dried amorphous SiO2, with strained, exposed Si and 1.4 free OH per nm², O atom (bonded to C, and to Si of the surface) of intact adsorbed acetic acid, coverage 0.69 per nm² by HSE06 ΔSCF on r²SCAN+rVV10 geometries (remark: its lab check passed, but had no case like this; one small patch, and a learned potential made the glass; the surface is metastable, as it has a lower form; at best metastable, as a reacted form is lower) => core-level O 1s binding energy (from the vacuum level of the adsorbate-free surface, calibrated to one measured line) 540.09 eV, core-level O 1s binding-energy shift (relative to the substrate's own line) 1.93 eV